Calculated properties

With DFT (PBEsol), we obtain for the MgScNi(110) surface in P4/mmm (9.0 Å thin film) a γ_surf of 1.25 J/m².
Calculations on the Sr2Cu2ZnO2Se2(100) surface in I4/mmm (4.0 Å thin film) with r2SCAN+D3(BJ)-ATM yield an ionisation energy of 3.06 eV.